Relaxed structures from a DFT study of a free-standing (101) film of 6 cation layers cut from tetragonal (P42/nmc) HfO2; indexed on a 3.6 × 3.6 × 5.2 Å cell, with 2 H2O taken up on each face, doped with 2 N for O and 1 O vacancy per 45 Å² cell

They can include metastable forms, forms that only their symmetry keeps from distorting, and reference structures, such as a clean host or a free molecule. Many lattices were held, and may come from another functional. Learned potentials proposed many of the starting structures, and made any amorphous part.

A film (8 H, 24 Hf, 2 N and 49 O atoms), relaxed in r2SCAN+rVV10:
83
Lattice="7.1306 0 0 3.5653 6.2695 0 0 0 34.3" pbc="T T F"
H 1.748 1.433 6.987
H 4.981 0.348 7.306
O 5.655 0.865 7.756
O 2.123 1.776 7.8
H 10.487 6.264 8.027
H 1.847 3.186 8.212
O 4.108 5.802 8.524
O 8.858 4.024 8.796
O 5.166 3.376 9.113
O 7.16 6.156 9.247
Hf 1.741 0.904 9.614
Hf 5.131 1.314 9.665
Hf 6.944 4.165 9.689
O 7.156 1.998 9.792
Hf 3.516 4.337 9.903
O 3.238 2.236 10.339
O 5.276 5.357 10.718
O 9.403 5.866 10.726
O 7.532 3.946 11.583
O 5.286 1.943 11.887
O 1.497 1.358 12.032
O 3.551 4.18 12.081
Hf 3.334 2.168 12.553
Hf 8.809 5.296 12.598
O 3.508 0.041 12.737
Hf 5.093 5.591 12.747
Hf 6.999 2.365 12.833
O 6.822 0.19 13.372
O 8.861 3.423 13.65
O 5.775 3.911 13.724
O 3.951 1.973 14.539
O 1.708 0.007 14.864
O 7.087 2.214 15.005
O 8.588 5.674 14.981
Hf 6.867 0.209 15.535
Hf 5.205 3.304 15.584
Hf 8.635 3.623 15.678
O 3.488 4.361 15.698
Hf 3.415 0.424 15.805
O 6.802 4.484 16.331
O 5.3 1.438 16.627
O 2.174 1.959 16.694
O 0.383 0.002 17.517
O 8.827 4.335 17.815
O 5.005 3.709 17.946
O 3.496 0.257 17.977
Hf 6.86 4.515 18.504
Hf 1.619 1.324 18.563
Hf 5.06 1.662 18.65
O 7.038 2.394 18.671
Hf 3.395 4.735 18.769
O 3.215 2.527 19.275
O 5.293 5.739 19.635
O 9.267 6.259 19.663
O 7.499 4.311 20.478
O 5.225 2.342 20.772
O 1.436 1.712 20.893
O 3.473 4.569 20.954
Hf 3.261 2.567 21.413
Hf 8.736 5.634 21.54
Hf 6.94 2.723 21.747
Hf 5.003 5.961 21.678
O 3.438 0.425 21.885
O 6.756 0.573 22.238
O 8.806 3.749 22.538
O 5.74 4.27 22.621
O 3.874 2.481 23.356
O 1.593 0.345 23.848
O 8.636 5.933 23.847
O 7.099 2.539 23.932
Hf 3.46 0.818 24.41
Hf 5.252 3.669 24.516
Hf 8.6 3.929 24.544
Hf 6.787 0.55 24.623
O 3.483 4.669 24.876
O 6.869 4.797 25.278
O 5.128 1.797 25.397
N 2.309 2.269 25.777
H 1.576 1.738 26.284
H 2.957 2.626 26.475
N 7.216 0.557 26.661
H 4.149 6.105 27.167
H 6.663 1.097 27.313

A film (8 H, 24 Hf, 2 N and 49 O atoms), relaxed in r2SCAN+rVV10:
83
Lattice="7.1306 0 0 3.5653 6.2695 0 0 0 34.3" pbc="T T F"
H 1.619 1.43 7.002
H 5 0.446 7.279
O 5.677 0.928 7.761
O 2.029 1.793 7.788
H 6.95 0.021 8.016
H 1.819 3.185 8.195
O 4.123 5.837 8.523
O 8.858 4.016 8.8
O 5.214 3.396 9.121
O 7.16 6.197 9.218
Hf 1.752 0.946 9.637
Hf 5.146 1.324 9.673
Hf 6.962 4.224 9.693
Hf 3.533 4.349 9.884
O 7.156 2.023 9.969
O 3.287 2.244 10.31
O 5.279 5.417 10.701
O 9.379 5.834 10.674
O 7.383 4.107 11.627
O 1.595 1.343 12.034
O 5.263 1.686 12.019
O 3.625 4.155 11.995
Hf 3.349 2.223 12.592
Hf 8.825 5.437 12.607
Hf 5.186 5.491 12.745
Hf 7.063 2.351 12.758
O 3.485 0.08 13.116
O 6.977 0.043 13.36
O 8.86 3.559 13.493
O 5.736 3.752 13.709
O 3.617 2.285 14.642
O 7.442 2.019 14.76
O 8.693 5.642 14.969
O 5.299 5.81 15.185
Hf 8.815 3.44 15.546
Hf 6.892 0.248 15.586
Hf 3.507 0.468 15.69
Hf 5.192 3.571 15.698
O 3.394 4.435 16.241
O 5.345 1.619 16.348
O 7.075 4.024 16.395
O 2.217 1.805 16.724
O 7.176 0.406 17.617
O 7.577 6.219 17.606
O 5.114 3.668 17.927
O 8.915 3.79 18.434
Hf 5.279 1.444 18.486
Hf 6.926 4.525 18.577
Hf 1.607 1.655 18.696
Hf 3.508 4.834 18.651
O 5.392 5.928 19.246
O 6.913 2.476 19.252
O 3.56 1.902 19.394
O 9.403 6.153 19.725
O 4.073 4.243 20.531
O 7.16 4.72 20.616
O 1.547 1.673 20.881
Hf 5.307 5.762 21.393
O 5.374 1.828 21.505
Hf 3.379 2.573 21.487
Hf 7.111 2.845 21.677
Hf 8.777 5.951 21.766
O 8.974 3.927 22.172
O 3.334 0.537 22.252
O 3.637 6.193 22.395
O 5.862 4.222 22.709
O 3.602 2.8 23.508
O 7.668 2.259 23.573
N 8.701 5.925 23.917
Hf 3.62 0.97 24.403
Hf 8.894 3.873 24.411
Hf 6.949 0.517 24.535
Hf 5.373 3.979 24.645
O 5.464 6.18 24.611
O 5.366 1.935 25.204
O 3.512 4.724 25.277
O 7.193 4.131 25.453
O 2.534 2.271 25.851
H 3.131 2.806 26.386
H 1.168 1.49 26.716
N 7.416 0.96 26.751
H 6.691 1.539 27.158
H 0.417 0.118 27.298

A film (8 H, 24 Hf, 2 N and 49 O atoms), relaxed in r2SCAN+rVV10:
83
Lattice="7.1306 0 0 3.5653 6.2695 0 0 0 34.3" pbc="T T F"
H 1.846 1.515 7.018
H 5.084 0.441 7.342
O 5.759 0.955 7.793
O 2.22 1.86 7.831
H 7.026 0.079 8.064
H 1.949 3.272 8.247
O 4.21 5.887 8.561
O 8.963 4.106 8.835
O 5.275 3.463 9.156
O 7.264 6.241 9.28
Hf 1.848 0.991 9.647
Hf 5.236 1.399 9.703
Hf 7.052 4.253 9.733
O 7.262 2.082 9.841
Hf 3.622 4.422 9.941
O 3.345 2.319 10.375
O 5.38 5.452 10.758
O 9.5 5.947 10.759
O 7.628 4.038 11.63
O 5.388 2.012 11.932
O 1.608 1.45 12.089
O 3.654 4.265 12.112
Hf 3.443 2.26 12.601
Hf 8.918 5.392 12.637
O 3.612 0.127 12.817
Hf 5.196 5.677 12.791
Hf 7.1 2.452 12.877
O 6.93 0.27 13.416
O 8.968 3.53 13.696
O 5.857 3.986 13.762
O 4.034 2.087 14.591
O 1.801 0.043 14.924
O 7.19 2.301 15.035
O 8.716 5.768 15.058
Hf 6.98 0.314 15.608
Hf 5.31 3.412 15.644
Hf 8.738 3.704 15.723
Hf 3.515 0.512 15.837
O 3.581 4.445 15.873
O 6.927 4.557 16.376
O 5.4 1.569 16.675
O 2.238 2.011 16.709
O 0.406 0.184 17.592
O 8.881 4.204 17.942
O 3.598 0.333 17.966
O 5.18 3.794 18.031
Hf 1.746 1.509 18.631
Hf 6.974 4.644 18.584
Hf 5.169 1.691 18.714
Hf 3.494 4.792 18.772
O 7.106 2.47 19.078
O 3.416 2.551 19.342
O 5.37 5.915 19.595
O 9.273 6.219 19.613
O 7.407 4.567 20.634
O 3.545 4.607 20.828
O 1.688 1.868 21.031
O 5.298 1.965 20.988
Hf 7.062 2.779 21.573
Hf 5.243 5.926 21.628
Hf 8.875 5.877 21.624
Hf 3.49 2.708 21.668
O 3.5 0.471 22.091
O 7.079 0.51 22.285
O 5.423 4.054 22.413
O 9.026 4.007 22.605
O 7.046 2.653 23.596
O 3.797 2.529 23.753
O 5.279 6.023 23.913
O 5.265 0.028 23.952
Hf 7.099 0.78 24.469
Hf 5.373 3.862 24.467
Hf 8.875 3.829 24.6
Hf 3.397 0.638 24.666
O 7.139 4.743 25.164
O 1.707 1.919 25.271
N 3.522 4.767 25.433
O 5.886 2.151 25.7
H 5.181 1.741 26.297
H 3.578 4.745 26.455
N 3.817 0.833 26.719
H 4.124 0.034 27.261
H 3.169 1.369 27.282

A film (8 H, 24 Hf, 2 N and 49 O atoms), relaxed in r2SCAN+rVV10:
83
Lattice="7.1306 0 0 3.5653 6.2695 0 0 0 34.1" pbc="T T F"
H 1.771 1.461 7.002
H 5.004 0.383 7.323
O 5.679 0.898 7.774
O 2.144 1.807 7.815
H 6.946 0.025 8.043
H 1.87 3.217 8.228
O 4.132 5.833 8.54
O 8.882 4.053 8.814
O 5.193 3.408 9.134
O 7.184 6.187 9.263
Hf 1.766 0.936 9.63
Hf 5.155 1.344 9.683
Hf 6.97 4.198 9.71
O 7.181 2.028 9.817
Hf 3.54 4.367 9.92
O 3.263 2.266 10.356
O 5.299 5.393 10.736
O 9.422 5.893 10.74
O 7.55 3.981 11.606
O 5.308 1.962 11.907
O 1.526 1.393 12.06
O 3.573 4.21 12.093
Hf 3.36 2.203 12.576
Hf 8.835 5.333 12.617
O 3.531 0.071 12.785
Hf 5.115 5.621 12.768
Hf 7.02 2.396 12.852
O 6.847 0.217 13.39
O 8.888 3.467 13.674
O 5.78 3.933 13.738
O 3.962 2.024 14.563
O 5.285 6.266 14.894
O 7.107 2.245 15.013
O 8.629 5.708 15.026
Hf 6.894 0.254 15.575
Hf 5.227 3.347 15.614
Hf 8.653 3.647 15.702
Hf 3.433 0.455 15.812
O 3.5 4.386 15.836
O 6.837 4.504 16.351
O 5.323 1.503 16.653
O 2.168 1.96 16.684
O 0.34 0.113 17.552
O 3.517 0.277 17.945
O 8.798 4.174 17.913
O 5.092 3.725 17.991
Hf 1.664 1.423 18.6
Hf 6.879 4.584 18.55
Hf 5.082 1.65 18.694
Hf 3.428 4.731 18.735
O 7.044 2.416 19.021
O 3.314 2.494 19.319
O 5.276 5.852 19.574
O 9.184 6.155 19.572
O 7.183 4.516 20.631
O 3.518 4.538 20.789
O 5.245 2.015 20.921
O 1.603 1.731 20.985
Hf 7.04 2.698 21.548
Hf 8.827 5.753 21.531
Hf 3.391 2.624 21.63
Hf 5.216 5.856 21.646
O 3.524 0.44 22.01
O 6.969 0.411 22.247
O 8.88 3.887 22.4
O 5.218 3.983 22.568
O 7.142 2.56 23.56
O 3.291 2.449 23.784
O 1.756 0.063 23.889
O 8.804 5.896 23.871
Hf 7.005 0.662 24.427
Hf 5.257 3.69 24.547
Hf 8.787 3.781 24.453
Hf 3.605 0.527 24.675
O 6.97 4.625 25.122
O 5.365 1.797 25.259
N 3.513 4.713 25.365
N 8.179 2.066 25.859
H 3.529 4.76 26.388
H 1.766 1.644 26.455
H 7.49 2.469 26.492
O 3.341 0.678 26.639
H 4.013 1.187 27.098

A film (8 H, 24 Hf, 2 N and 49 O atoms), relaxed in r2SCAN+rVV10:
83
Lattice="7.1306 0 0 3.5653 6.2695 0 0 0 34.2" pbc="T T F"
H 1.874 1.46 6.997
H 5.102 0.371 7.317
O 5.777 0.889 7.765
O 2.248 1.803 7.81
H 7.045 0.02 8.035
H 1.97 3.213 8.222
O 4.231 5.828 8.531
O 8.98 4.05 8.805
O 5.289 3.402 9.123
O 7.282 6.181 9.257
Hf 1.864 0.929 9.624
Hf 5.253 1.34 9.674
Hf 7.067 4.191 9.699
O 7.279 2.024 9.799
Hf 3.639 4.364 9.912
O 3.36 2.262 10.348
O 5.397 5.384 10.728
O 9.526 5.893 10.735
O 7.655 3.971 11.593
O 5.409 1.972 11.896
O 1.618 1.385 12.041
O 3.672 4.206 12.091
Hf 3.456 2.194 12.56
Hf 8.931 5.322 12.607
O 3.63 0.068 12.742
Hf 7.12 2.393 12.845
Hf 5.215 5.618 12.758
O 6.942 0.219 13.382
O 8.981 3.448 13.661
O 5.898 3.94 13.737
O 4.076 1.998 14.547
O 1.831 0.043 14.872
O 7.207 2.243 15.021
O 8.706 5.7 14.988
Hf 6.987 0.235 15.545
Hf 5.322 3.326 15.596
Hf 8.756 3.654 15.686
O 3.608 4.389 15.695
Hf 3.537 0.453 15.817
O 6.918 4.517 16.342
O 5.419 1.459 16.64
O 2.304 1.993 16.708
O 0.509 0.025 17.52
O 8.947 4.377 17.824
O 5.115 3.726 17.941
O 3.621 0.288 17.995
Hf 6.972 4.538 18.496
Hf 1.737 1.351 18.567
Hf 5.176 1.687 18.665
O 7.158 2.426 18.654
Hf 3.517 4.76 18.787
O 3.328 2.562 19.296
O 5.407 5.746 19.617
O 5.86 0.035 19.69
O 7.637 4.318 20.483
O 5.364 2.428 20.771
O 1.519 1.739 20.891
O 3.607 4.597 20.981
Hf 3.379 2.569 21.432
Hf 8.84 5.641 21.549
O 3.567 0.461 21.624
Hf 7.063 2.777 21.741
Hf 5.153 5.992 21.651
O 6.866 0.598 22.28
O 8.965 3.742 22.572
O 5.888 4.342 22.684
O 4.071 2.41 23.373
O 1.754 0.429 23.771
O 8.638 5.976 23.801
O 7.173 2.606 23.928
Hf 6.856 0.59 24.417
Hf 5.336 3.656 24.516
Hf 8.758 3.918 24.591
Hf 3.501 0.894 24.668
O 3.596 4.791 24.864
O 5.324 1.767 25.477
N 6.974 4.891 25.539
O 2.427 2.375 25.61
N 0.492 0.73 26.621
H 1.236 1.449 26.59
H 6.927 4.772 26.557
H 4.439 6.137 26.991
H 6.854 1.045 27.203

A film (8 H, 24 Hf, 2 N and 49 O atoms), relaxed in r2SCAN+rVV10:
83
Lattice="7.1306 0 0 3.5653 6.2695 0 0 0 34" pbc="T T F"
H 1.842 1.596 6.988
H 5.094 0.52 7.281
O 5.767 1.033 7.739
O 2.226 1.941 7.796
H 7.036 0.158 8.016
H 1.954 3.347 8.207
O 4.217 5.968 8.518
O 8.967 4.187 8.791
O 5.279 3.541 9.103
O 3.704 0.052 9.239
Hf 1.85 1.07 9.615
Hf 5.239 1.479 9.646
Hf 7.055 4.332 9.685
O 7.265 2.163 9.797
Hf 3.627 4.5 9.893
O 3.351 2.4 10.327
O 5.386 5.523 10.711
O 9.506 6.027 10.711
O 7.619 4.125 11.586
O 5.39 2.076 11.869
O 1.617 1.52 12.036
O 3.659 4.343 12.069
Hf 3.452 2.332 12.555
Hf 8.927 5.479 12.586
Hf 5.203 5.738 12.748
O 3.613 0.202 12.808
Hf 7.087 2.522 12.821
O 6.949 0.354 13.366
O 8.973 3.585 13.613
O 5.865 4.052 13.723
O 4.09 2.187 14.527
O 1.771 0.028 14.893
O 7.156 2.367 15.003
O 8.771 5.843 14.963
Hf 6.993 0.394 15.577
Hf 5.323 3.481 15.646
Hf 8.739 3.763 15.602
Hf 3.509 0.552 15.765
O 3.548 4.524 16.003
O 7.005 4.655 16.274
O 2.292 2.059 16.444
O 5.349 1.577 16.662
O 0.434 0.311 17.631
O 3.288 0.377 17.933
O 5.263 3.943 17.895
O 8.83 3.897 17.895
Hf 1.777 1.768 18.477
Hf 3.474 4.775 18.485
Hf 7.092 4.705 18.555
Hf 5.182 1.703 18.733
O 7.063 2.517 19.023
O 3.524 2.736 19.215
O 8.82 5.96 19.318
O 3.882 5.211 20.337
O 6.616 4.571 20.495
N 1.816 1.378 20.571
O 5.359 1.822 20.821
Hf 7.349 2.584 21.269
Hf 9.138 5.846 21.461
Hf 3.443 2.415 21.571
Hf 5.358 5.808 21.697
N 8.987 3.847 21.841
O 3.734 0.268 22.14
O 7.148 0.605 22.233
O 4.77 3.899 22.466
O 7.086 2.792 23.333
O 2.909 2.13 23.516
O 9.131 5.781 23.789
O 5.286 6 23.889
Hf 8.864 3.743 24.098
Hf 5.42 3.816 24.348
Hf 7.095 0.914 24.389
Hf 3.743 0.45 24.471
O 5.279 1.838 24.846
O 7.153 4.689 24.987
O 3.544 4.005 25.245
O 8.249 2.275 25.509
H 3.453 4.818 25.852
H 1.824 1.834 26.05
O 10.581 6.251 26.217
O 3.134 0.823 26.349
H 2.784 0.105 26.881
H 6.722 0.43 27.012

A film (8 H, 24 Hf, 2 N and 49 O atoms), relaxed in r2SCAN+rVV10:
83
Lattice="7.1306 0 0 3.5653 6.2695 0 0 0 34.1" pbc="T T F"
H 1.804 1.545 7.017
H 5.049 0.481 7.348
O 5.727 0.991 7.802
O 2.182 1.889 7.828
H 6.992 0.109 8.068
H 1.914 3.305 8.248
O 4.176 5.917 8.564
O 8.93 4.136 8.839
O 5.245 3.494 9.167
O 3.667 0.003 9.285
Hf 1.817 1.024 9.645
Hf 5.203 1.43 9.713
Hf 7.021 4.285 9.74
O 7.231 2.112 9.854
Hf 3.587 4.452 9.947
O 3.312 2.349 10.378
O 5.344 5.488 10.761
O 9.465 5.975 10.765
O 7.591 4.073 11.637
O 5.354 2.034 11.941
O 1.581 1.486 12.105
O 3.619 4.295 12.117
Hf 3.414 2.293 12.617
Hf 8.885 5.428 12.647
O 3.577 0.155 12.837
Hf 5.16 5.712 12.789
Hf 7.069 2.482 12.883
O 6.9 0.3 13.42
O 8.927 3.574 13.708
O 5.815 4.013 13.754
O 3.985 2.128 14.602
O 1.763 0.038 14.935
O 7.152 2.332 15.038
O 8.695 5.81 15.082
Hf 6.957 0.346 15.625
Hf 5.284 3.48 15.637
Hf 8.703 3.734 15.737
Hf 3.469 0.535 15.848
O 3.541 4.472 15.925
O 6.913 4.595 16.381
O 5.345 1.622 16.657
O 2.192 2.026 16.698
O 0.376 0.235 17.602
O 3.507 0.37 17.999
O 8.832 4.131 18.014
O 5.191 3.872 18.079
Hf 1.705 1.57 18.643
Hf 5.147 1.749 18.652
Hf 6.979 4.701 18.682
Hf 3.456 4.811 18.835
O 7.05 2.493 19.166
O 3.435 2.607 19.319
O 9.221 6.239 19.469
O 5.185 5.986 19.689
N 7.271 4.708 20.801
O 5.26 1.858 20.947
O 1.704 2.003 20.996
O 3.219 4.59 20.952
Hf 7.027 2.773 21.473
Hf 8.807 6.01 21.487
Hf 3.514 2.664 21.635
Hf 5.437 5.869 21.694
O 7.129 0.583 22.275
N 3.473 0.62 22.438
O 5.336 3.904 22.423
O 7.418 2.839 23.551
O 3.197 3.144 23.581
O 8.912 5.455 23.586
O 5.199 5.846 24.167
Hf 7.125 0.839 24.308
Hf 5.45 3.722 24.445
Hf 3.757 0.229 24.468
O 5.287 1.687 24.581
Hf 9.068 3.845 24.906
O 7.115 4.611 25.34
O 1.185 1.971 25.689
O 9.826 5.739 25.811
O 3.913 3.571 26
H 1.89 1.482 26.212
O 3.345 0.955 26.406
H 3.938 2.653 26.352
H 3.243 5.506 26.57
H 3.534 0.301 27.083

A film (8 H, 24 Hf, 2 N and 49 O atoms), relaxed in r2SCAN+rVV10:
83
Lattice="7.1306 0 0 3.5653 6.2695 0 0 0 34" pbc="T T F"
H 1.868 1.605 7.009
H 5.118 0.527 7.302
O 5.791 1.041 7.758
O 2.253 1.95 7.817
H 7.061 0.166 8.036
H 1.98 3.356 8.227
O 4.243 5.978 8.538
O 8.993 4.196 8.811
O 5.304 3.55 9.122
O 3.729 0.061 9.259
Hf 1.876 1.079 9.636
Hf 5.265 1.488 9.665
Hf 7.08 4.341 9.704
O 7.291 2.172 9.815
Hf 3.653 4.508 9.913
O 3.376 2.409 10.347
O 5.412 5.531 10.73
O 9.532 6.036 10.732
O 7.647 4.132 11.605
O 5.416 2.089 11.887
O 1.641 1.529 12.054
O 3.685 4.352 12.089
Hf 3.478 2.34 12.573
Hf 8.952 5.486 12.606
O 3.639 0.211 12.823
Hf 7.113 2.531 12.841
Hf 5.229 5.748 12.767
O 6.974 0.364 13.384
O 8.999 3.591 13.632
O 5.893 4.063 13.744
O 4.119 2.194 14.544
O 1.797 0.044 14.909
O 7.182 2.377 15.024
O 8.795 5.851 14.98
Hf 7.018 0.403 15.594
Hf 8.763 3.773 15.622
Hf 5.348 3.488 15.665
Hf 3.534 0.562 15.784
O 3.574 4.534 16.019
O 7.028 4.666 16.293
O 2.324 2.073 16.465
O 5.375 1.583 16.681
O 0.463 0.319 17.647
O 5.287 3.949 17.913
O 8.853 3.909 17.912
O 3.313 0.387 17.953
Hf 1.802 1.778 18.495
Hf 3.498 4.786 18.501
Hf 7.115 4.714 18.573
Hf 5.204 1.716 18.752
O 7.088 2.527 19.04
O 3.546 2.748 19.233
O 8.845 5.97 19.336
O 3.91 5.223 20.352
O 6.64 4.582 20.514
N 1.84 1.388 20.59
O 5.382 1.835 20.839
Hf 7.373 2.594 21.288
Hf 9.163 5.852 21.473
Hf 3.465 2.428 21.592
Hf 5.382 5.82 21.715
N 9.01 3.859 21.86
O 3.764 0.275 22.16
O 7.168 0.61 22.252
O 4.786 3.916 22.485
O 7.104 2.803 23.345
O 2.918 2.131 23.525
O 9.158 5.784 23.828
O 5.312 6.013 23.915
Hf 8.886 3.742 24.125
Hf 7.098 0.927 24.403
Hf 5.438 3.829 24.368
Hf 3.756 0.44 24.48
O 5.286 1.849 24.85
O 7.175 4.689 24.999
O 3.567 3.999 25.276
O 8.262 2.261 25.527
H 3.499 4.856 25.847
H 1.87 1.819 26.035
O 10.54 6.251 26.225
O 3.146 0.894 26.353
H 3.754 1.425 26.874
H 0.311 0.32 26.991

A film (8 H, 24 Hf, 2 N and 49 O atoms), relaxed in r2SCAN+rVV10:
83
Lattice="7.1306 0 0 3.5653 6.2695 0 0 0 34" pbc="T T F"
H 1.843 1.603 7.017
H 5.069 0.496 7.322
O 5.742 1.018 7.769
O 2.22 1.943 7.83
H 7.008 0.157 8.046
H 1.936 3.347 8.24
O 4.194 5.966 8.546
O 8.944 4.19 8.819
O 5.249 3.536 9.121
O 3.682 0.045 9.269
Hf 1.827 1.062 9.641
Hf 5.219 1.473 9.677
Hf 7.026 4.323 9.708
O 7.244 2.164 9.793
Hf 3.602 4.5 9.921
O 3.327 2.4 10.357
O 5.368 5.504 10.732
O 9.495 6.033 10.756
O 7.626 4.094 11.61
O 5.383 2.138 11.879
O 1.573 1.514 12.024
O 3.635 4.342 12.113
Hf 3.42 2.316 12.558
Hf 8.902 5.434 12.629
O 3.604 0.204 12.715
Hf 7.073 2.525 12.846
Hf 5.19 5.75 12.762
O 6.906 0.371 13.383
O 8.973 3.523 13.682
O 5.866 4.082 13.773
O 4.12 2.114 14.521
O 1.785 0.196 14.829
O 8.695 5.777 14.922
O 7.145 2.393 15.098
Hf 6.964 0.372 15.54
Hf 5.286 3.36 15.632
Hf 8.666 3.785 15.689
Hf 3.49 0.532 15.839
O 3.519 4.563 16.043
O 6.883 4.726 16.331
O 2.472 2.16 16.568
O 5.376 1.38 16.662
O 0.64 0.33 17.481
O 5.188 3.635 17.724
O 8.7 3.991 17.936
O 3.418 0.401 18.162
Hf 3.5 4.807 18.336
Hf 1.753 1.83 18.533
Hf 6.767 4.633 18.593
Hf 5.092 1.672 18.741
O 6.984 2.484 19.031
O 3.489 2.87 19.318
O 9.365 6.035 19.442
O 4.975 5.224 19.672
N 1.776 1.556 20.645
O 7.219 4.571 20.59
O 5.312 1.836 20.837
Hf 7.256 2.557 21.279
Hf 8.883 5.84 21.494
Hf 5.387 5.876 21.611
Hf 3.458 2.394 21.658
O 9.153 3.908 22.046
O 7.089 0.449 22.1
N 3.637 0.35 22.22
O 4.864 3.956 22.336
O 7.166 2.767 23.303
O 2.926 2.242 23.633
O 9.1 5.782 23.885
O 5.214 6.042 23.94
Hf 8.868 3.752 24.268
Hf 5.379 3.857 24.302
Hf 7.055 0.907 24.375
Hf 3.698 0.457 24.46
O 5.252 1.888 24.768
O 7.085 4.672 24.989
O 3.581 4.067 25.332
O 8.193 2.255 25.579
H 3.508 4.941 25.889
H 1.814 1.778 26.057
O 6.854 0.041 26.233
O 3.091 0.922 26.354
H 3.69 1.467 26.871
H 7.307 0.431 26.983

A film (8 H, 24 Hf, 2 N and 49 O atoms), relaxed in r2SCAN+rVV10:
83
Lattice="7.1306 0 0 3.5653 6.2695 0 0 0 34" pbc="T T F"
H 1.66 1.653 7.015
H 5.06 0.677 7.33
O 5.736 1.158 7.816
O 2.086 2.009 7.797
H 6.988 0.242 8.066
H 9.016 3.43 8.207
O 4.167 6.05 8.563
O 8.921 4.255 8.81
O 5.28 3.622 9.194
O 3.661 0.146 9.278
Hf 1.825 1.174 9.638
Hf 5.201 1.553 9.737
Hf 7.043 4.433 9.748
Hf 3.57 4.573 9.935
O 7.232 2.233 10.002
O 3.331 2.489 10.34
O 5.334 5.626 10.723
O 9.448 6.072 10.754
O 7.595 4.275 11.646
O 5.301 1.982 11.989
O 1.698 1.624 12.11
O 3.578 4.406 12.113
Hf 3.455 2.451 12.718
Hf 8.914 5.583 12.706
Hf 5.197 5.816 12.715
Hf 7.07 2.565 12.818
O 3.564 0.269 13.149
O 7.032 0.426 13.349
O 5.783 4.046 13.516
O 8.843 3.677 13.74
O 3.914 2.381 14.747
O 5.303 5.968 14.945
O 6.777 2.364 14.981
O 8.885 6.018 15.005
Hf 5.427 3.86 15.528
Hf 3.516 0.503 15.604
Hf 7.143 0.485 15.666
Hf 8.828 3.785 15.801
O 3.6 4.608 16.162
O 1.64 1.754 16.429
N 7.125 4.724 16.397
O 3.917 1.199 17.415
O 6.573 0.329 17.62
O 5.29 3.448 17.764
O 9.088 3.866 17.939
Hf 3.777 4.717 18.434
Hf 2.03 1.708 18.533
O 5.506 5.924 18.483
Hf 7.118 4.505 18.554
Hf 5.383 1.573 18.794
N 7.304 2.454 19.154
O 3.583 2.713 19.54
O 8.306 5.931 19.573
O 3.685 5.297 20.378
O 6.444 4.351 20.693
O 1.878 1.3 20.766
O 5.406 1.687 20.966
Hf 7.311 2.511 21.25
Hf 9.099 5.792 21.483
Hf 3.516 2.297 21.639
Hf 5.294 5.67 21.718
O 8.974 3.758 21.88
O 3.677 0.193 22.228
O 7.14 0.562 22.303
O 4.572 3.847 22.573
O 7.034 2.821 23.376
O 2.738 2.034 23.558
O 9.096 5.657 23.817
O 5.243 5.883 23.948
Hf 8.817 3.644 24.241
Hf 7.024 0.869 24.384
Hf 5.381 3.77 24.425
Hf 3.668 0.342 24.487
O 5.195 1.757 24.784
O 7.114 4.625 25.113
O 3.509 3.875 25.373
O 8.141 2.176 25.6
H 3.428 4.769 25.896
H 1.767 1.697 26.067
O 10.422 6.161 26.196
O 3.063 0.873 26.351
H 3.629 1.509 26.799
H 7.247 0.271 26.985

A film (8 H, 24 Hf, 2 N and 49 O atoms), relaxed in r2SCAN+rVV10:
83
Lattice="7.1306 0 0 3.5653 6.2695 0 0 0 34" pbc="T T F"
H 1.872 1.611 6.998
H 5.143 0.569 7.294
O 5.817 1.074 7.759
O 2.256 1.962 7.804
H 7.09 0.182 8.033
H 1.997 3.375 8.218
O 4.269 5.994 8.534
O 9.017 4.208 8.807
O 5.338 3.571 9.131
O 3.752 0.082 9.25
Hf 1.902 1.102 9.629
Hf 5.286 1.508 9.666
Hf 7.11 4.368 9.706
O 7.314 2.186 9.852
Hf 3.68 4.523 9.913
O 3.403 2.424 10.344
O 5.429 5.57 10.735
O 9.55 6.047 10.709
O 7.657 4.17 11.605
O 5.428 2.045 11.914
O 1.683 1.561 12.094
O 3.707 4.369 12.071
Hf 3.508 2.372 12.606
Hf 8.982 5.546 12.587
Hf 7.139 2.552 12.829
Hf 5.253 5.771 12.779
O 3.659 0.225 12.875
O 7.008 0.364 13.404
O 9.01 3.679 13.63
O 5.873 4.051 13.705
O 4.06 2.243 14.593
O 7.195 2.402 14.972
O 5.386 6.235 14.968
O 8.843 5.911 15.089
Hf 5.359 3.549 15.638
Hf 8.781 3.823 15.616
Hf 7.08 0.46 15.66
Hf 3.559 0.579 15.858
O 3.593 4.528 16.114
O 7.035 4.654 16.31
O 2.182 2.048 16.444
O 5.425 1.714 16.694
O 0.438 0.334 17.707
O 8.874 3.969 17.879
N 3.423 0.454 18.006
O 5.334 3.957 18.025
Hf 1.896 1.83 18.435
Hf 3.524 4.768 18.541
Hf 7.146 4.773 18.565
Hf 5.125 1.731 18.739
O 7.184 2.496 19.193
N 3.514 2.791 19.44
O 8.887 5.93 19.481
O 3.971 5.369 20.428
O 6.685 4.579 20.634
O 1.853 1.425 20.779
O 5.464 1.816 20.961
Hf 7.352 2.642 21.275
Hf 9.253 5.935 21.48
Hf 3.579 2.463 21.553
Hf 5.426 5.813 21.768
O 9.065 3.907 21.892
O 3.808 0.333 22.184
O 7.23 0.684 22.329
O 4.741 3.95 22.555
O 7.14 2.93 23.363
O 2.848 2.16 23.535
O 9.203 5.79 23.849
O 5.346 6.015 23.96
Hf 8.928 3.769 24.229
Hf 7.129 0.988 24.416
Hf 5.483 3.885 24.427
Hf 3.78 0.483 24.469
O 5.312 1.884 24.825
O 7.216 4.749 25.083
O 3.611 4.004 25.363
O 8.254 2.312 25.6
H 3.539 4.891 25.899
H 1.885 1.836 26.064
O 7 0.011 26.227
O 3.164 0.987 26.339
H 3.751 1.582 26.813
H 0.309 0.366 27.002
